crystal & system & theory & C-S bond length [Å] & S-H bond length [Å] & C-H bond length [Å] & C-C distance [Å] \\
\hline
gaseous HSCH2CH2SH & name: 1,2-ethanedithiol & ωB97X-D3(BJ) & 1.809 & 1.338 & 1.093 & 1.523 \\